Calculated properties

When monoclinic B4TeO8 [C2/c, No. 15] is calculated with r2SCAN, the mean Bader charge (B) is 2.44 e, the mean Bader charge (Te) is 2.49 e and the mean Bader charge (O) is -1.53 e.

We ran r2SCAN+U on monoclinic Li2CoCl4 [P2/m, No. 10] and found that its elastic constant (C11) is 48.6 GPa, its elastic constant (C12) is 15.6 GPa, its elastic constant (C13) is 13.7 GPa, its elastic constant (C22) is 71.3 GPa, its elastic constant (C23) is 13.6 GPa and its elastic constant (C33) is 49.2 GPa.

We ran HSE06 on monoclinic Ba3In2Sn4 [C2/m, No. 12] and found that its calculated band gap is 0.00 eV.

When Pb2OsO5 [Immm] is calculated with r2SCAN, the mean Bader basin volume (Pb) is 20.3 Å³, the mean Bader basin volume (Os) is 10.3 Å³ and the mean Bader basin volume (O) is 12.7 Å³.

We ran r2SCAN+rVV10 on Ba3O2 [I41md] and found that its bulk modulus is 20 GPa.

When monoclinic In2Nb3Cl9 [C2/m, No. 12] is calculated with r2SCAN, the shear modulus is 5.3 GPa, the Young's modulus is 14.0 GPa, the Poisson ratio is 0.32, the density is 3.74 g/cm³, the hydrostatic bulk modulus is 12.5 GPa and the universal anisotropy index is 2.6.

When tetragonal HfGa [I4_1/amd, No. 141] is calculated with r2SCAN, the absorption of a small sphere in water (400 to 700 nm) is 17 μm²/μm³ and the absorption of a small sphere in water (700 to 1350 nm) is 5.3 μm²/μm³.

When monoclinic CaPd3Ge2 [C2/m, No. 12] is calculated with r2SCAN, the formation energy is -0.71 eV per atom.